DFT results

[r2SCAN] Fe5Al6 (Immm): flat-surface solar absorptance = 45 %, visible light transmittance of a film 10 nm thick = 27 %, −Re(ε)/Im(ε) at a wavelength of 633 nm = 0.05, R(633 nm) = 54 %, a* − b* = -4.5
[PBEsol] Hf2PdSb3 (P-4m2), (001) surface: electron work function = 4.74 eV